Q: What does r2SCAN give for Lu2Se3 (space group Fddd)?
A: The density is 7.21 g/cm³, the energy above competing phases is -152 meV/atom and the cohesive energy is 5.34 eV/atom.

Q: What does RPBE against the same mixture relaxed again give for CsCu5AuP2 (space group P4/mmm) (compare: mixture)?
A: The energy in RPBE above the mixture of its competing phases is 18 meV per atom.

Q: What does r2SCAN give for rock-salt HfC?
A: The magnetic moment is 0.0 μB/atom.

Task: estimate the PET-MAD, by classical dynamics result for CaMg15O16 (space group Cmmm) (temperature: 1600).
Answer: mean linear thermal expansion from 300 K to 1600 K in dynamics under a universal potential 17.3 10⁻⁶/K